formula	symmetry	system	functional	remark	result
AgF6K	R-3m, rhombohedral	-	DD-RSH-CAM	-	calculated lowest direct bandgap 6.422 eV
atokite (Pd3Sn)	-	+1.5% biaxial strain in the (111) plane	LDA	without LO-TO splitting	maximum zone-center phonon frequency (no LO-TO splitting) 210 1/cm
F3Na3O3Te	R3, rhombohedral	at 12 GPa	PBEsol	-	cell volume per atom 11.4 A^3/atom
Pb5C3Ge2	I-4m2	-	LDA	doubtful	DOS within ~0.2 eV of EF 0.158 states/eV per atom
Al3CuTa4	P3m1, trigonal	-	SevenNet-l3i5 (machine-learned potential)	-	C44 31.09 GPa; Voigt-Reuss-Hill Poisson ratio ν_VRH 0.450
CoHfInZn	Imm2, orthorhombic	-	PBEsol+DMFT	-	long-time d-shell moment in the paramagnet (maximum over sites) 0.286 μB; largest unscreened (instantaneous) d-shell local moment 1.440 μB; quasi-particle mass in units of the bare band mass 1.556
Mg2Pd3Ga	P-3m1	on the lattice of Mg2Pd3Sn	optB88-vdW	-	DOS within ~0.2 eV of EF 0.415 states/eV per atom
D022 Pd3Ta	-	+3.6% uniaxial strain along [100]	r2SCAN+SOC	-	DOS within ~0.2 eV of EF 0.353 states/eV per atom; Fermi velocity averaged over the Fermi surface 5.358 10⁵ m/s; strain energy 9.461 meV/atom; uniaxial stress (tension positive) 5.615 GPa
AsMgRu	P4/nmm, tetragonal	-	MACE-MPA-0 (machine-learned potential)	-	E_f -0.44 eV atom⁻¹
Mg2PbSe4	I-42m, tetragonal	-	r2SCAN+SOC	-	harmonic average of the effective mass of holes over crystal directions 0.433 m_e
In8Ni3Pd	Pm-3m, cubic	-	HSE06	without LO-TO splitting	maximum zone-center phonon frequency (no LO-TO splitting) 187 1/cm
AuLiO2Te2Y2	P-4m2, tetragonal	+2.4% uniaxial strain along [100]	OFR2	-	cell volume per atom 19.4 A^3/atom
CuBC4N4	P-43m	-4.5% uniaxial strain along [001]	HSE06	-	calculated lowest direct bandgap 4.878 eV; strain energy 1.501 meV/atom; uniaxial stress (tension positive) -0.660 GPa
Ti4Ga3Hg	I4/mmm	on the lattice of Ti4Cu3Hg	PBEsol	-	DOS within ~0.2 eV of EF 0.724 states/eV per atom
AlB2P3	P3m1, trigonal	-	rMS-RPBEl	-	calculated lowest direct bandgap 1.768 eV
MoSnZr6	Pm-3, cubic	-	PET-MAD-S 1.6 (machine-learned potential)	-	Hill shear modulus 43.04 GPa; Young's modulus E in the Hill approximation 112.8 GPa; C11 160.6 GPa; C12 68.55 GPa; C44 41.17 GPa; Voigt-Reuss-Hill Poisson ratio ν_VRH 0.310
AsGaHf4N2	P-6m2, hexagonal	-	OFR2	doubtful: it includes the strain energy of another functional's geometry	E_f -1.33 eV atom⁻¹
Sb4VW	Cm, monoclinic	-	PET-OMAD-S (machine-learned potential)	-	lowest zone-center optical phonon frequency (negative if imaginary) 97.72 1/cm
Bi2Ni	C2/m, monoclinic	-	HSE06	-	lowest zone-center optical phonon frequency (negative if imaginary) 54.89 1/cm
AgBa2FO2	R-3m, rhombohedral	-	PET-OMAD-S (machine-learned potential)	-	lowest zone-center optical phonon frequency (negative if imaginary) 44.14 1/cm; mean phonon thermal conductivity κph at a temperature of 300 K 1.091 W/m·K; κ_lat ⊥ c at 300 K 0.995 W/m·K; κL along the c axis at 300 K 1.284 W/m·K; orientation-averaged phonon thermal conductivity at 300 K for isotopically pure material 1.093 W/m·K
F6NiSn	R-3, rhombohedral	-2% uniaxial strain along [0001]	PBEsol	-	lowest zone-center optical phonon frequency (negative if imaginary) 122.7 1/cm
CdNY3	Pmmm, orthorhombic	-	HSE12s	without LO-TO splitting	maximum zone-center phonon frequency (no LO-TO splitting) 391 1/cm
MgLu2Ag	Fm-3m	-	PBEsol	doubtful: two programs disagree under PBEsol	electrical resistivity at 300 K 34.0 uOhm cm
CdNbPd2	P4/mmm, tetragonal	-	r2SCAN	-	DOS within ~0.2 eV of EF 0.474 states/eV per atom; Fermi velocity averaged over the Fermi surface 5.495 10⁵ m/s